DFT results

At the HSE06 on r²SCAN geometries level, an O atom (bonded to 2 Ga and 1 Zn; 3.40 Å from the defect) at interstitial H (charge -1; as H on metal; nearest metals Ga at 1.5 Å, Zn at 2.2 Å, Ga at 2.7 Å, Ga at 3.0 Å and Ga at 3.3 Å) in amorphous GaZnO_x (Ga/Zn = 5/1) (remark: such values missed their lab check; a learned potential made the glass; usually not the lowest form at this charge; includes a lasting rearrangement of the glass) shows a NQCC C_Q for ¹⁷O of 5.03 MHz.
At the HSE06 on r²SCAN geometries level, an O atom (bonded to 2 In and 1 Ga; 3.62 Å from the defect) at interstitial H (charge -1; as H on metal; nearest metals In at 1.7 Å, In at 2.0 Å, In at 3.0 Å, In at 3.3 Å and In at 3.4 Å) in amorphous InGaO_x (In/Ga = 3/1) (remark: such values missed their lab check; a learned potential made the glass; usually not the lowest form at this charge) shows a NQCC C_Q for ¹⁷O of 5.52 MHz.
At the DFT-r2SCAN level, an O atom (bonded to 3 In at 2.06 to 2.15 Å) in amorphous indium gallium zinc oxide with an atomic ratio of In:Ga:Zn = 3:2:1 (sample 8, generated by quenching, no defect introduced) (remark: such values missed their lab check; a learned potential made the glass) shows a NQCC C_Q for ¹⁷O of -4.42 MHz and an asymmetry η_Q of the quadrupole coupling tensor of 0.78.
At the HSE06 on r²SCAN geometries level, an O atom (bonded to 4 Zn at 1.92 to 2.11 Å) in amorphous InZnO_x (In/Zn = 1/5) (sample 4, generated by quenching, no defect introduced) (remark: such values missed their lab check; a learned potential made the glass) shows a NQCC C_Q for ¹⁷O of -1.98 MHz.
At the DFT-r2SCAN level, an O atom (bonded to 2 Ga and 1 Zn at 1.88 to 1.97 Å) in amorphous indium gallium zinc oxide with an atomic ratio of In:Ga:Zn = 1:4:1 (sample 6, generated by quenching, no defect introduced) (remark: such values missed their lab check; a learned potential made the glass) shows a NQCC C_Q for ¹⁷O of 2.41 MHz and an asymmetry η_Q of the quadrupole coupling tensor of 0.10.
According to DFT-r2SCAN, an O atom (bonded to 2 In and 1 Ga; 3.15 Å from the defect) at an O vacancy (charge 0; the missing O was bonded to 2 In and 2 Ga; nearest metals Ga at 1.7 Å, In at 1.9 Å, Ga at 2.6 Å, In at 2.7 Å and Ga at 3.6 Å) in amorphous indium gallium zinc oxide with an atomic ratio of In:Ga:Zn = 2:3:1 (remark: such values missed their lab check; a learned potential made the glass) has a NQCC C_Q for ¹⁷O of 4.85 MHz and an asymmetry η_Q of the quadrupole coupling tensor of 0.64.
According to DFT-r2SCAN, an O atom (bonded to 3 In; 3.57 Å from the defect) at an O vacancy (charge +2; the missing O was bonded to 3 In and 1 Zn; nearest metals In at 2.2 Å, Zn at 2.2 Å, In at 2.5 Å, In at 2.5 Å and Zn at 3.2 Å) in amorphous InZnO_x (In/Zn = 1/2) (remark: such values missed their lab check; a learned potential made the glass; includes a lasting rearrangement of the glass) has a NQCC C_Q for ¹⁷O of 4.94 MHz and an asymmetry η_Q of the quadrupole coupling tensor of 0.68.
According to HSE06 on r²SCAN geometries, an O atom (bonded to 1 In, 1 Ga and 1 Zn; to 2 In, 1 Ga and 1 Zn without the defect; 2.18 Å from the defect) at interstitial H (charge +1; as a hydroxyl; nearest metals In at 2.5 Å, In at 2.7 Å, In at 2.8 Å, Zn at 2.9 Å and Zn at 3.1 Å) in amorphous indium gallium zinc oxide with an atomic ratio of In:Ga:Zn = 2:1:3 (remark: such values missed their lab check; a learned potential made the glass) has a NQCC C_Q for ¹⁷O of 4.49 MHz.
At the LAK on r²SCAN geometries level, an O atom (bonded to 2 In and 1 Ga; 2.89 Å from the defect) at interstitial H (charge -1; as H on metal; nearest metals Ga at 1.7 Å, In at 1.9 Å, Ga at 3.1 Å, Ga at 3.2 Å and In at 3.2 Å) in amorphous In-Ga oxide (In:Ga = 1:2) (remark: such values missed their lab check; a learned potential made the glass; usually not the lowest form at this charge; includes a lasting rearrangement of the glass) shows a NQCC C_Q for ¹⁷O of 3.62 MHz.
According to DFT-r2SCAN, an O atom (bonded to 2 In and 2 Ga at 1.85 to 2.29 Å) in amorphous InGaO_x (In/Ga = 2/1) (sample 8, generated by quenching, no defect introduced) (remark: such values missed their lab check; a learned potential made the glass) has a NQCC C_Q for ¹⁷O of -2.36 MHz and an asymmetry η_Q of the quadrupole coupling tensor of 0.55.
At the DFT-r2SCAN level, an O atom (bonded to 3 In and 1 Zn at 2.04 to 2.27 Å) in amorphous InZnO_x (In/Zn = 2/1) (sample 8, generated by quenching, no defect introduced) (remark: such values missed their lab check; a learned potential made the glass) shows a NQCC C_Q for ¹⁷O of 2.23 MHz and an asymmetry η_Q of the quadrupole coupling tensor of 0.23.
At the LAK on r²SCAN geometries level, an O atom (bonded to 2 In and 1 Ga; 2.62 Å from the defect) at an O vacancy holding two H (charge 0; as two H on metals; the missing O was bonded to 4 In; nearest metals In at 2.1 Å, In at 2.2 Å, In at 2.5 Å, In at 2.5 Å and Ga at 3.6 Å) in amorphous indium gallium zinc oxide with an atomic ratio of In:Ga:Zn = 3:1:2 (remark: such values missed their lab check; a learned potential made the glass) shows a NQCC C_Q for ¹⁷O of 4.79 MHz.